First-principles data

Calculations on molybdenum(IV) sulfide (space group P63/mmc) (2H, relaxed (pure) shear in the (0001)[2-1-10] system) with r²SCAN+rVV10 yield a shortest Mo–S bond length at peak stress among bonds present in the unstrained crystal of 2.4 angstrom and a longest Mo-S distance at maximum stress among pairs that are neighbours in the undeformed lattice of 2.41 angstrom.